First-principles data

| formula | symmetry | functional | E<sub>form</sub> [eV atom⁻¹] |
|---|---|---|---|
| Zr<sub>4</sub>NiSn | I422, tetragonal | DFT-PBEsol | -0.34 |
| Mg<sub>2</sub>Pd<sub>2</sub>Sn | Immm, orthorhombic | DFT-r2SCAN | -0.53 |
| europium digermanide | I4/mmm, tetragonal | DFT-HSE06 | -0.18 |
| Al<sub>6</sub>N<sub>2</sub>P<sub>3</sub>As | P3m1, trigonal | DFT-r2SCAN | -0.68 |